First-principles data

monoclinic MnO₅Se (C2/c, No. 15) by r2SCAN+U => Pugh ratio (K/G) 1.67, speed of longitudinal sound waves 5.94 km s⁻¹, v_t 3.43 km s⁻¹, Debye velocity 3.81 km s⁻¹, Debye temperature (Θ_D) 495 K, minimum lattice thermal conductivity κ_min 1.4 W/m-K
tetragonal Pt₄NiLa₂Si₃ (P4̄m2, No. 115) by r2SCAN (remark: metallic, and in good metals electrons carry most of the heat) => Pugh ratio (K/G) 4.14, speed of longitudinal sound waves 4.28 km s⁻¹, v_t 1.83 km s⁻¹, Debye velocity 2.07 km s⁻¹, Debye temperature (Θ_D) 234 K, minimum lattice thermal conductivity κ_min 0.64 W/m-K
Y4AlSi3 (Pmm2) by r2SCAN (remark: metallic, and in good metals electrons carry most of the heat) => Pugh ratio (K/G) 1.36, speed of longitudinal sound waves 6.29 km s⁻¹, v_t 3.83 km s⁻¹, Debye velocity 4.23 km s⁻¹, Debye temperature (Θ_D) 446 K, minimum lattice thermal conductivity κ_min 0.97 W/m-K
orthorhombic SnIr₆Mg₅ (Cmmm, No. 65) by r2SCAN (remark: metallic, and in good metals electrons carry most of the heat) => Pugh ratio (K/G) 1.83, speed of longitudinal sound waves 4.79 km s⁻¹, v_t 2.70 km s⁻¹, Debye velocity 3.00 km s⁻¹, Debye temperature (Θ_D) 362 K, minimum lattice thermal conductivity κ_min 0.93 W/m-K
hexagonal Sn₂Ni₃Mg (P6/mmm, No. 191) by r2SCAN (remark: metallic, and in good metals electrons carry most of the heat) => Pugh ratio (K/G) 2.52, speed of longitudinal sound waves 4.86 km s⁻¹, v_t 2.47 km s⁻¹, Debye velocity 2.77 km s⁻¹, Debye temperature (Θ_D) 323 K, minimum lattice thermal conductivity κ_min 0.83 W/m-K
tetragonal Mn₂Sr₂OSe₂F₂ (I4/mmm, No. 139) by r2SCAN => Pugh ratio (K/G) 1.84, speed of longitudinal sound waves 4.84 km s⁻¹, v_t 2.72 km s⁻¹, Debye velocity 3.02 km s⁻¹, Debye temperature (Θ_D) 344 K, minimum lattice thermal conductivity κ_min 0.83 W/m-K
cubic Hg₃NaRb₄F₁₂ (Im3̄m, No. 229) by r2SCAN (remark: metallic, and in good metals electrons carry most of the heat) => Pugh ratio (K/G) 3.03, speed of longitudinal sound waves 3.52 km s⁻¹, v_t 1.69 km s⁻¹, Debye velocity 1.90 km s⁻¹, Debye temperature (Θ_D) 216 K, minimum lattice thermal conductivity κ_min 0.56 W/m-K
scheelite-type W₂LaNaO₈ (I4̄, No. 82) by r2SCAN => Pugh ratio (K/G) 2.33, speed of longitudinal sound waves 4.14 km s⁻¹, v_t 2.17 km s⁻¹, Debye velocity 2.42 km s⁻¹, Debye temperature (Θ_D) 300 K, minimum lattice thermal conductivity κ_min 0.82 W/m-K
orthorhombic GaTh (Pnma, No. 62) by r2SCAN (remark: metallic, and in good metals electrons carry most of the heat) => Pugh ratio (K/G) 1.71, speed of longitudinal sound waves 3.82 km s⁻¹, v_t 2.19 km s⁻¹, Debye velocity 2.44 km s⁻¹, Debye temperature (Θ_D) 245 K, minimum lattice thermal conductivity κ_min 0.52 W/m-K
monoclinic CoCuAg₂O₄ (P2/m, No. 10) by r2SCAN+U => Pugh ratio (K/G) 3.39, speed of longitudinal sound waves 5.65 km s⁻¹, v_t 2.60 km s⁻¹, Debye velocity 2.93 km s⁻¹, Debye temperature (Θ_D) 389 K, minimum lattice thermal conductivity κ_min 1.2 W/m-K
cubic Ga₆FeTb₄Ge₆ (Im3̄m, No. 229) by r2SCAN (remark: metallic, and in good metals electrons carry most of the heat) => Pugh ratio (K/G) 2.08, speed of longitudinal sound waves 4.10 km s⁻¹, v_t 2.22 km s⁻¹, Debye velocity 2.47 km s⁻¹, Debye temperature (Θ_D) 278 K, minimum lattice thermal conductivity κ_min 0.67 W/m-K
orthorhombic FeMg₁₄SrO₁₆ (Pmmm, No. 47) by r2SCAN+U => Pugh ratio (K/G) 1.37, speed of longitudinal sound waves 8.93 km s⁻¹, v_t 5.43 km s⁻¹, Debye velocity 6.00 km s⁻¹, Debye temperature (Θ_D) 829 K, minimum lattice thermal conductivity κ_min 2.4 W/m-K
tetragonal GaTa₄Si (P4/mcc, No. 124) by r2SCAN (remark: metallic, and in good metals electrons carry most of the heat) => Pugh ratio (K/G) 1.67, speed of longitudinal sound waves 5.26 km s⁻¹, v_t 3.03 km s⁻¹, Debye velocity 3.37 km s⁻¹, Debye temperature (Θ_D) 395 K, minimum lattice thermal conductivity κ_min 0.98 W/m-K
orthorhombic InRh₂Mg₃ (Cmmm, No. 65) by r2SCAN (remark: metallic, and in good metals electrons carry most of the heat) => Pugh ratio (K/G) 3.38, speed of longitudinal sound waves 4.52 km s⁻¹, v_t 2.08 km s⁻¹, Debye velocity 2.35 km s⁻¹, Debye temperature (Θ_D) 272 K, minimum lattice thermal conductivity κ_min 0.73 W/m-K
HgZn(AsO4)(OH) (Pnma) by r2SCAN => Pugh ratio (K/G) 2.15, speed of longitudinal sound waves 4.27 km s⁻¹, v_t 2.29 km s⁻¹, Debye velocity 2.56 km s⁻¹, Debye temperature (Θ_D) 336 K, minimum lattice thermal conductivity κ_min 0.96 W/m-K
orthorhombic Mn₂SiB₂ (Cmmm, No. 65) by r2SCAN (remark: metallic, and in good metals electrons carry most of the heat) => Pugh ratio (K/G) 1.37, speed of longitudinal sound waves 7.71 km s⁻¹, v_t 4.69 km s⁻¹, Debye velocity 5.18 km s⁻¹, Debye temperature (Θ_D) 739 K, minimum lattice thermal conductivity κ_min 2.2 W/m-K
monoclinic ScSi₂ (C2/m, No. 12) by r2SCAN (remark: metallic, and in good metals electrons carry most of the heat) => Pugh ratio (K/G) 1.66, speed of longitudinal sound waves 7.37 km s⁻¹, v_t 4.26 km s⁻¹, Debye velocity 4.73 km s⁻¹, Debye temperature (Θ_D) 543 K, minimum lattice thermal conductivity κ_min 1.3 W/m-K
orthorhombic Ag₄Ba₃As₄ (Immm, No. 71) by r2SCAN+rVV10 (remark: metallic, and in good metals electrons carry most of the heat) => Pugh ratio (K/G) 2.06, speed of longitudinal sound waves 3.77 km s⁻¹, v_t 2.05 km s⁻¹, Debye velocity 2.28 km s⁻¹, Debye temperature (Θ_D) 234 K, minimum lattice thermal conductivity κ_min 0.52 W/m-K
orthorhombic Ga₅Pd₅Y₂ (Pmmm, No. 47) by r2SCAN (remark: metallic, and in good metals electrons carry most of the heat) => Pugh ratio (K/G) 2.57, speed of longitudinal sound waves 4.75 km s⁻¹, v_t 2.40 km s⁻¹, Debye velocity 2.69 km s⁻¹, Debye temperature (Θ_D) 310 K, minimum lattice thermal conductivity κ_min 0.79 W/m-K
tetragonal Pd₉Sc₂Te (P4/mmm, No. 123) by r2SCAN (remark: metallic, and in good metals electrons carry most of the heat) => Pugh ratio (K/G) 2.88, speed of longitudinal sound waves 4.71 km s⁻¹, v_t 2.29 km s⁻¹, Debye velocity 2.58 km s⁻¹, Debye temperature (Θ_D) 304 K, minimum lattice thermal conductivity κ_min 0.81 W/m-K
cubic AuSr₃Ba (Pm3̄m, No. 221) by r2SCAN (remark: metallic, and in good metals electrons carry most of the heat) => Pugh ratio (K/G) 1.83, speed of longitudinal sound waves 2.81 km s⁻¹, v_t 1.58 km s⁻¹, Debye velocity 1.76 km s⁻¹, Debye temperature (Θ_D) 143 K, minimum lattice thermal conductivity κ_min 0.25 W/m-K
La3Rh2B2P3 (I4/mmm) by r2SCAN (remark: metallic, and in good metals electrons carry most of the heat) => Pugh ratio (K/G) 2.30, speed of longitudinal sound waves 5.24 km s⁻¹, v_t 2.75 km s⁻¹, Debye velocity 3.07 km s⁻¹, Debye temperature (Θ_D) 340 K, minimum lattice thermal conductivity κ_min 0.82 W/m-K
monoclinic Sc₂S₃ (C2/c, No. 15) by r2SCAN => Pugh ratio (K/G) 1.50, speed of longitudinal sound waves 6.51 km s⁻¹, v_t 3.87 km s⁻¹, Debye velocity 4.28 km s⁻¹, Debye temperature (Θ_D) 460 K, minimum lattice thermal conductivity κ_min 1.0 W/m-K
orthorhombic CoAgCa₂F₈ (Cmmm, No. 65) by r2SCAN+U (remark: metallic, and in good metals electrons carry most of the heat) => Pugh ratio (K/G) 2.92, speed of longitudinal sound waves 5.16 km s⁻¹, v_t 2.50 km s⁻¹, Debye velocity 2.81 km s⁻¹, Debye temperature (Θ_D) 343 K, minimum lattice thermal conductivity κ_min 0.95 W/m-K